Computed values

Q: What does HSE06 on r2SCAN geometries give for an In atom (bonded to 6 O; 3.91 Å from the defect) at an O vacancy (charge 0; the missing O was bonded to 1 In, 1 Ga and 1 Zn; nearest metals In at 1.7 Å, Zn at 2.0 Å, Ga at 2.1 Å, Zn at 2.8 Å and Ga at 3.1 Å) in a-InGaZnO4 cooled at a rate of 3 × 10¹² K/s (remark: such values missed their lab check, which had only other elements; a learned potential made the glass; it may ionize in a larger cell)?
A: The ¹¹⁵In C_Q is 187 MHz.

Task: estimate the HSE06 on r2SCAN geometries result for an In atom (bonded to 6 O at 2.12 to 2.34 Å) in amorphous In-Ga oxide (In:Ga = 3:1) (defect-free, quenched sample 4) (remark: such values missed their lab check, which had only other elements; a learned potential made the glass).
Answer: ¹¹⁵In C_Q 186 MHz

Q: What does DFT (r2SCAN) give for an In atom (bonded to 6 O at 2.10 to 2.38 Å) in amorphous In2O3 (defect-free, quenched sample 4) (remark: such values missed their lab check, which had only other elements; a learned potential made the glass; the sign means little, as η is near 1)?
A: The ¹¹⁵In C_Q is -146 MHz and the η (EFG) is 0.99.

Q: What does LAK on r2SCAN geometries give for an In atom (neighbours O at 2.05, 2.08, 2.11, 2.19 and 2.33 Å; nearest metal In at 3.17 Å; 2.08 Å from the defect) at an O vacancy (charge +2; the missing O was bonded to 1 In and 2 Ga; nearest metals Ga at 2.0 Å, In at 2.1 Å, Ga at 2.3 Å, Zn at 2.7 Å and In at 3.4 Å) in amorphous InGaZnO_x (In/Ga/Zn molar ratio 3/1/1) (remark: such values missed their lab check, which had only other elements; a learned potential made the glass; the sign means little, as η is near 1)?
A: The ¹¹⁵In C_Q is -271 MHz and the η (EFG) is 0.93.

Q: What does LAK on r2SCAN geometries give for an In atom (bonded to 5 O at 2.00 to 2.32 Å) in amorphous In-Ga-Zn oxide (In:Ga:Zn = 2:1:1) (defect-free, quenched sample 5) (remark: such values missed their lab check, which had only other elements; a learned potential made the glass)?
A: The ¹¹⁵In C_Q is -284 MHz.

Task: estimate the r2SCAN with semicore states result for an In atom (bonded to 6 O at 2.15 to 2.27 Å) in amorphous InGaZnO_x (In/Ga/Zn molar ratio 4/2/3) (melt-quench model no. 1, without defects) (remark: such values missed their lab check, which had only other elements; a learned potential made the glass).
Answer: ¹¹⁵In C_Q -139 MHz

Task: estimate the HSE06 on r2SCAN geometries result for an In atom (bonded to 6 O; 2.62 Å from the defect) at interstitial H (charge -1; as a hydroxyl; nearest metals Zn at 2.2 Å, In at 2.4 Å, In at 2.6 Å, Ga at 2.7 Å and Zn at 3.2 Å) in amorphous InGaZnO_x (In/Ga/Zn molar ratio 4/1/1) (remark: such values missed their lab check, which had only other elements; a learned potential made the glass; the structure isn't a minimum in HSE06; metals trap two of the electrons, and in HSE06 such forms are almost never as stable as charge +1; includes a lasting rearrangement of the glass).
Answer: ¹¹⁵In C_Q -169 MHz

Task: estimate the HSE06 on r2SCAN geometries result for an In atom (bonded to 6 O; 3.80 Å from the defect) at an O vacancy (charge +2; the missing O was bonded to 3 In and 1 Zn; nearest metals Zn at 2.1 Å, In at 2.2 Å, In at 2.3 Å, In at 2.3 Å and Ga at 3.4 Å) in amorphous In-Ga-Zn oxide (In:Ga:Zn = 10:1:1) (remark: such values missed their lab check, which had only other elements; a learned potential made the glass).
Answer: ¹¹⁵In C_Q 225 MHz